First-principles data

Within GGA-PBEsol, orthorhombic intermetallic MnFeCo2 [Imm2] (+2.4% biaxial strain parallel to (001), zero out-of-plane strain) is found to have an electronic density of states near the Fermi level (within about 0.2 eV) of 0.817 states/eV per atom, a Fermi-surface average of vF of 3.092 10⁵ m/s, a spin polarization near the Fermi level of 2.79 %, a largest atomic spin magnetic moment of 2.921 Bohr magnetons and an average in-plane stress (tensile positive) of 9.599 GPa.
Within GGA-PBE, Sc2InHf2N5 [R-3m] (-2% uniaxial strain along [11-20]) is found to have a c of 43.54 Å, a mass density of 8.088 g/cm³, a mean NN distance of 2.255 Å, a shortest center-to-vertex distance in the Sc coordination polyhedron of 2.251 Å, a maximum first-shell Sc–neighbour separation r_max of 2.293 Å and an average transverse strain of 0.417 %.